Formula & Space group & Case & Functional & Remark & Result & experimental value \\
\hline
ordered ZnGeAs$_{0.5}$P$_{1.5}$ & C2 & - & BLYP & - & cell volume per atom 22.9 A^3/atom & - \\
layered LiTiO$_{2}$ & R-3m & (11-20) surface, thickness t = 7.2 Å & DFT-PBEsol & - & ⟨d$_{NN}$⟩ 1.951 Å; z$_{max}$ − z$_{min}$ of the slab's atomic positions 5.696 Å; minimum nearest-neighbour distance 1.889 Å & - \\
common salt (NaCl) & - & (110) surface, thickness t = 21.8 Å & HSEsol & - & calculated direct gap E$_{g}$,dir 5.692 eV & bulk NaCl (Fm-3m): band gap 8.8 eV (single crystal, approximate, from Wannier-Mott exciton series limit) \\
Cs3 I1 O1 & P6$_{3}$/mmc & - & DFT (LDA) & doubtful & harmonic mean of the directional hole effective masses 1.886 mₑ & - \\
LiAgCO3 & P21 & - & PBE+D3 & doubtful: it includes the strain energy of another functional's geometry & ΔH$_{mix}$ relative to Ag$_{2}$CO$_{3}$ (P21/m) and Li$_{2}$CO$_{3}$ (P21/m) 20.58 meV per atom & - \\
C2 Si1 & P3m1 & Ga replacing C (site 4 of 4), x_Ga = 25% & DFT-r2SCAN & - & calculated occupied-unoccupied gap 0.000 eV & - \\
ordered Ga$_{0.5}$Al$_{0.5}$P$_{0.75}$As$_{0.25}$ & Cm & (010) surface, thickness t = 7.8 Å & RPBE & - & ionization potential 5.55 eV & - \\
ordered In$_{0.75}$Ga$_{0.25}$Te$_{0.25}$Se$_{0.75}$ & Cm & - & PBE+D3(BJ) & - & average spacing between neighboring layers 8.300 Å & - \\